Simulation summary

* aqueous conversion of [Pb(C2H7NO)2(H2O)]²⁺ (roughly square pyramidal, singlet, ligand bound by 2 alcohol OH and 2 amine N, protonated at coordinated alcohol O ×2) to [Pb(C2H7NO)2]²⁺ (seesaw, singlet, ligand bound by 2 alcohol OH and 2 amine N, protonated at coordinated alcohol O ×2), balanced by liquid water; ligand, in any protonation state: ethanolamine: r2SCAN-D4/SMD//B3LYP-D4 with no outer waters (remark: not checked against measurements) standard Gibbs energy change at 25 °C -2.4 kJ/mol
* aqueous conversion of [La(C2H3O2)2(H2O)5]⁺ (capped square antiprismatic, singlet, ligand bound by 4 carboxyl O) to [La(C2H3O2)2(H2O)7]⁺ (tricapped trigonal prismatic, singlet, ligand bound by 2 carboxyl O), balanced by liquid water; ligand, in any protonation state: acetate: ωB97M-V/SMD//B3LYP-D4 with 12 explicit outer waters and a learned potential's vibrations (remark: not checked against measurements; unsure by about 10 kJ/mol) standard Gibbs energy change at 25 °C 18.0 kJ/mol
* aqueous conversion of [Ce(C3H2O4)2(H2O)4] (square antiprismatic, singlet, ligand bound by 4 carboxyl O) to [Ce(C3H2O4)2(H2O)5] (capped square antiprismatic, singlet, ligand bound by 4 carboxyl O), balanced by liquid water; ligand, in any protonation state: malonate: ωB97M-V/SMD//B3LYP-D4 with 12 explicit outer waters and a learned potential's vibrations (remark: not checked against measurements; unsure by about 10 kJ/mol) standard Gibbs energy change at 25 °C 10.0 kJ/mol
* aqueous conversion of [Ge(C6H4O2)(H2O)] (trigonal pyramidal, singlet, ligand bound by 2 phenolic O) to [Ge(C6H4O2)(H2O)2] (seesaw, singlet, ligand bound by 2 phenolic O), balanced by liquid water; ligand, in any protonation state: catecholate: ωB97M-V/SMD//B3LYP-D4 with no outer waters (remark: not checked against measurements) standard Gibbs energy change at 25 °C 9.7 kJ/mol
* the aqueous conversion of [VCl2(OH)2(H2O)2]⁻ (octahedral, triplet) to [VCl2(OH)2]⁻ (tetrahedral, triplet), balanced by liquid water: r2SCAN-D4/SMD//B3LYP-D4 with no outer waters (remark: not checked against measurements) standard Gibbs energy change at 25 °C 12.6 kJ/mol
* the aqueous conversion of [Ru(CH2N5)(CH3N5)(OH)2(H2O)2] (octahedral, doublet, ligand bound by 2 ring N, protonated at ring N) to [Ru(CH2N5)2(OH)(H2O)3] (octahedral, doublet, ligand bound by 2 ring N), balanced by liquid water; ligand, in any protonation state: 5-aminotetrazolate: LC-ωPBE-D3(BJ)/SMD//B3LYP-D4 with no outer waters (remark: not checked against measurements) standard Gibbs energy change at 25 °C 6.3 kJ/mol
* aqueous conversion of [La(C6H5O2)(H2O)8]²⁺ (tricapped trigonal prismatic, singlet, ligand bound by 1 phenolic O, protonated at phenolic O) to [La(C6H5O2)(H2O)6]²⁺ (dodecahedral, singlet, ligand bound by 1 phenolic O and 1 phenolic OH, protonated at coordinated phenolic O), balanced by liquid water; ligand, in any protonation state: catecholate: ωB97M-V/SMD//B3LYP-D4 with no outer waters (remark: not checked against measurements) standard Gibbs energy change at 25 °C -21.5 kJ/mol
* the aqueous conversion of [La(C2H3O2)(OH)(H2O)7]⁺ (capped square antiprismatic, singlet, ligand bound by 1 carboxyl O) to [La(C2H3O2)(OH)(H2O)4]⁺ (pentagonal bipyramidal, singlet, ligand bound by 2 carboxyl O), balanced by liquid water; ligand, in any protonation state: acetate: LC-ωPBE-D3(BJ)/SMD//B3LYP-D4 with no outer waters (remark: not checked against measurements) standard Gibbs energy change at 25 °C -25.0 kJ/mol
* the aqueous conversion of [Ge(C3H2O4)2(OH)(H2O)]⁻ (octahedral, singlet, ligand bound by 4 carboxyl O) to [Ge(C3H2O4)(C3H3O4)(OH)2]⁻ (trigonal bipyramidal, singlet, ligand bound by 3 carboxyl O, protonated at carboxyl O), balanced by liquid water; ligand, in any protonation state: malonate: ωB97M-V/SMD//B3LYP-D4 with 12 explicit outer waters and a learned potential's vibrations (remark: not checked against measurements; unsure by about 10 kJ/mol) standard Gibbs energy change at 25 °C 37.0 kJ/mol
* the aqueous conversion of [Co(C7H3NO4)(H2O)3] (distorted octahedral, quartet, ligand bound by 2 carboxyl O and 1 ring N) to [Co(C7H3NO4)(H2O)2] (trigonal bipyramidal, quartet, ligand bound by 2 carboxyl O and 1 ring N), balanced by liquid water; ligand, in any protonation state: dipicolinate: LC-ωPBE-D3(BJ)/SMD//B3LYP-D4 with no outer waters (remark: not checked against measurements) standard Gibbs energy change at 25 °C 10.2 kJ/mol
* aqueous conversion of [Co(C2HO4)(H2O)5]²⁺ (octahedral, singlet, ligand bound by 1 carboxyl O, protonated at carboxyl O) to [Co(C2H2O4)(OH)(H2O)3]²⁺ (octahedral, quintet, ligand bound by 2 carboxyl O, protonated at carboxyl O ×2), balanced by liquid water; ligand, in any protonation state: oxalate: LC-ωPBE-D3(BJ)/SMD//B3LYP-D4 with no outer waters (remark: not checked against measurements) standard Gibbs energy change at 25 °C 42.2 kJ/mol
* aqueous conversion of [Hf(HPO4)2(OH)(H2O)2]⁻ (pentagonal bipyramidal, singlet, ligand bound by 4 phosphoryl O, protonated at phosphoryl O ×2) to [Hf(HPO4)(H2PO4)(OH)2(H2O)4]⁻ (dodecahedral, singlet, ligand bound by 2 phosphoryl O, protonated at phosphoryl O ×3), balanced by liquid water; ligand, in any protonation state: phosphate: ωB97M-V/SMD//B3LYP-D4 with 12 explicit outer waters and a learned potential's vibrations (remark: not checked against measurements; unsure by about 10 kJ/mol) standard Gibbs energy change at 25 °C 21.0 kJ/mol
* the aqueous conversion of [WO2(C2H4NO2)(OH)2]⁻ (distorted octahedral, singlet, ligand bound by 1 O on N and 1 carbonyl O, protonated at amide N) to [WO3(C2H4NO2)]⁻ (trigonal bipyramidal, singlet, ligand bound by 1 O on N and 1 carbonyl O, protonated at amide N), balanced by liquid water; ligand, in any protonation state: acetohydroxamate: ωB97M-V/SMD//B3LYP-D4 with no outer waters (remark: not checked against measurements) standard Gibbs energy change at 25 °C 3.8 kJ/mol
* the aqueous conversion of [V(C6H4O2)(H2O)4]⁺ (octahedral, triplet, ligand bound by 2 phenolic O) to [V(C6H5O2)(OH)(H2O)3]⁺ (octahedral, triplet, ligand bound by 1 phenolic O and 1 phenolic OH, protonated at coordinated phenolic O), balanced by liquid water; ligand, in any protonation state: catecholate: r2SCAN-D4/SMD//B3LYP-D4 with no outer waters (remark: not checked against measurements) standard Gibbs energy change at 25 °C 18.8 kJ/mol
* aqueous conversion of [Ba(C2HO4)(H2O)7]⁺ (tricapped trigonal prismatic, singlet, ligand bound by 2 carboxyl O, protonated at carboxyl O) to [Ba(C2HO4)(H2O)6]⁺ (dodecahedral, singlet, ligand bound by 2 carboxyl O, protonated at carboxyl O), balanced by liquid water; ligand, in any protonation state: oxalate: LC-ωPBE-D3(BJ)/SMD//B3LYP-D4 with no outer waters (remark: not checked against measurements) standard Gibbs energy change at 25 °C -1.3 kJ/mol
* aqueous conversion of [SiO(C6H5O)(OH)2]⁻ (tetrahedral, singlet, ligand bound by 1 phenolic O) to [Si(C6H5O)(OH)4]⁻ (trigonal bipyramidal, singlet, ligand bound by 1 phenolic O), balanced by liquid water; ligand, in any protonation state: phenolate: ωB97M-V/SMD//B3LYP-D4 with 12 explicit outer waters and a learned potential's vibrations (remark: not checked against measurements; unsure by about 10 kJ/mol) standard Gibbs energy change at 25 °C 22.0 kJ/mol
* the aqueous conversion of [Ni(C2H3O2)3(H2O)3]⁻ (octahedral, triplet, ligand bound by 3 carboxyl O) to [Ni(C2H3O2)3(H2O)2]⁻ (octahedral, triplet, ligand bound by 4 carboxyl O), balanced by liquid water; ligand, in any protonation state: acetate: LC-ωPBE-D3(BJ)/SMD//B3LYP-D4 with no outer waters (remark: not checked against measurements) standard Gibbs energy change at 25 °C -5.3 kJ/mol
* aqueous conversion of [Sr(C10H12N2O8)(H2O)3]²⁻ (tricapped trigonal prismatic, singlet, ligand bound by 2 amine N and 4 carboxyl O) to [Sr(C10H12N2O8)(H2O)]²⁻ (pentagonal bipyramidal, singlet, ligand bound by 2 amine N and 4 carboxyl O), balanced by liquid water; ligand, in any protonation state: ethylenediaminetetraacetate: ωB97M-V/SMD//B3LYP-D4 with no outer waters (remark: not checked against measurements) standard Gibbs energy change at 25 °C -14.4 kJ/mol
* aqueous conversion of [Sc(C4H5O6)(H2O)6]²⁺ (dodecahedral, singlet, ligand bound by 1 alcohol OH and 1 carboxyl O, protonated at alcohol O, carboxyl O and coordinated alcohol O) to [Sc(C4H5O6)(H2O)7]²⁺ (square antiprismatic, singlet, ligand bound by 1 carboxyl O, protonated at alcohol O ×2 and carboxyl O), balanced by liquid water; ligand, in any protonation state: L-tartrate: LC-ωPBE-D3(BJ)/SMD//B3LYP-D4 with no outer waters (remark: not checked against measurements) standard Gibbs energy change at 25 °C 14.9 kJ/mol
* aqueous conversion of [Ce(C2O4)2(H2O)5] (capped square antiprismatic, singlet, ligand bound by 4 carboxyl O) to [Ce(C2O4)2(H2O)3] (capped trigonal prismatic, singlet, ligand bound by 4 carboxyl O), balanced by liquid water; ligand, in any protonation state: oxalate: PBE0-D3(BJ)/SMD//B3LYP-D4 with no outer waters (remark: not checked against measurements) standard Gibbs energy change at 25 °C -11.5 kJ/mol
* the aqueous conversion of [Ce(C2H3O2)2(OH)(H2O)3] (distorted dodecahedral, doublet, ligand bound by 4 carboxyl O) to [Ce(C2H3O2)2(OH)(H2O)2] (pentagonal bipyramidal, doublet, ligand bound by 4 carboxyl O), balanced by liquid water; ligand, in any protonation state: acetate: ωB97M-V/SMD//B3LYP-D4 with no outer waters (remark: not checked against measurements) standard Gibbs energy change at 25 °C 5.7 kJ/mol
* aqueous conversion of [Ce(C3H2O4)(OH)(H2O)4]⁺ (distorted pentagonal bipyramidal, singlet, ligand bound by 2 carboxyl O) to [Ce(C3H3O4)(OH)2(H2O)5]⁺ (dodecahedral, singlet, ligand bound by 1 carboxyl O, protonated at carboxyl O), balanced by liquid water; ligand, in any protonation state: malonate: r2SCAN-D4/SMD//B3LYP-D4 with no outer waters (remark: not checked against measurements) standard Gibbs energy change at 25 °C 17.6 kJ/mol
* aqueous conversion of [Ce(C6H5O3)(H2O)6]²⁺ (dodecahedral, doublet, ligand bound by 1 carbonyl O and 1 phenolic O) to [Ce(C6H5O3)(H2O)7]²⁺ (capped square antiprismatic, doublet, ligand bound by 1 carbonyl O and 1 phenolic O), balanced by liquid water; ligand, in any protonation state: maltolate: LC-ωPBE-D3(BJ)/SMD//B3LYP-D4 with no outer waters (remark: not checked against measurements) standard Gibbs energy change at 25 °C 9.7 kJ/mol
* aqueous conversion of [Ba(C3H2O4)(OH)(H2O)5]⁻ (distorted capped trigonal prismatic, singlet, ligand bound by 1 carboxyl O) to [Ba(C3H2O4)(OH)(H2O)4]⁻ (capped octahedral, singlet, ligand bound by 2 carboxyl O), balanced by liquid water; ligand, in any protonation state: malonate: PBE0-D3(BJ)/SMD//B3LYP-D4 with no outer waters (remark: not checked against measurements) standard Gibbs energy change at 25 °C -7.7 kJ/mol